Calculated properties

We ran r2SCAN+rVV10 on SiH4 adsorbed on bare TaC(100) (coverage 0.78 per nm², intact) (remark: this method missed its lab check) and found that its E_slab+ads − E_slab − E_ads,free is -1.17 eV.
When the gas-phase dissociative electron attachment e⁻ + SiCl2(PMe3) → SiCl(PMe3) + Cl⁻ is calculated with ωB97M-V//ωB97X-D3(BJ) (remark: not checked against measurements), the 0 K thermochemical threshold energy is 0.74 eV.
When CHCHCHCHC(ads) → CHCCHCHC(ads) + H(ads) on Al-terminated θ-phase CuAl2(001) is calculated with r2SCAN+rVV10//rev-vdW-DF2 (remark: not checked against measurements), the ΔE_r (each adsorbed species calculated separately) is -0.13 eV.
When hexagonal AlN [P63mc] (wurtzite structure, in biaxial tension in (0001), equal strains in the plane, free along its normal) is calculated with RPBE, the true stress averaged over the two in-plane directions at ε_biax = 0.8% is 3.38 GPa, the true stress averaged over the two in-plane directions at ε_biax = 2% is 8.02 GPa, the true stress averaged over the two in-plane directions at ε_biax = 4% is 14.7 GPa, the true stress averaged over the two in-plane directions at ε_biax = 6% is 20.0 GPa, the true stress averaged over the two in-plane directions at ε_biax = 8% is 23.3 GPa and the true stress averaged over the two in-plane directions at ε_biax = 8.5% is 23.2 GPa.
When an adlayer of NbCp on Si-terminated NbSi2(10-12) (1.53 nm² cell) is calculated with optB88-vdW//rev-vdW-DF2 (remark: not checked against measurements; the surface itself rearranges), the integral formation energy per adsorbate at 2.0 nm⁻², Nb(s)/CH4(g)/H2(g) references is 3.47 eV, the integral formation energy per adsorbate at 2.6 nm⁻², Nb(s)/CH4(g)/H2(g) references is 3.55 eV and the integral formation energy per adsorbate at 4.6 nm⁻², Nb(s)/CH4(g)/H2(g) references is 4.63 eV.
When a Ga atom (neighbours O at 1.78, 1.80 and 1.82 Å; nearest metal Ga at 2.55 Å; 1.87 Å from the defect) at an O vacancy (charge +1; the missing O was bonded to 3 Ga; nearest metals Ga at 1.9 Å, Ga at 1.9 Å, Ga at 2.2 Å, Ga at 2.9 Å and Zn at 3.4 Å) in melt-quenched amorphous InGaZnO4 (quench rate 3 K/ps) is calculated with r2SCAN (remark: not checked against measurements; a learned potential made the glass; this method's Ga and In couplings were 30 to 70% too small in two measured radicals; the isotropic part lacks core polarization; this form is never the stable one in HSE06), the Fermi contact term of the ⁶⁹Ga nucleus is 226 MHz, the ⁶⁹Ga hyperfine tensor principal component with the smallest absolute value is 173 MHz, the principal value of A(⁶⁹Ga) with the second-largest magnitude is 182 MHz and the gallium-69 principal hyperfine parameter A of largest magnitude is 325 MHz.
We ran HSE06 on r2SCAN geometries on an O atom (bonded to 2 In and 2 Zn; 3.00 Å from the defect) at an O vacancy (charge +2; the missing O was bonded to 3 In and 1 Zn; nearest metals In at 2.3 Å, Zn at 2.5 Å, In at 2.7 Å, In at 3.2 Å and In at 3.3 Å) in amorphous In-Zn oxide (In:Zn = 1:2) (remark: such values missed their lab check; a learned potential made the glass) and found that its ¹⁷O quadrupolar coupling constant C_Q is 2.97 MHz.
We ran r2SCAN ΔSCF on r2SCAN+rVV10 geometries on an N atom (bonded to H and 2 C, and to Ir of the surface) of intact adsorbed HNMe2 on bare Ir(111) (coverage 0.98 per nm²) (remark: its lab check passed, but had no case like this) and found that its nitrogen 1s electron binding energy below the Fermi level after calibration against a single experimental peak is 399.91 eV.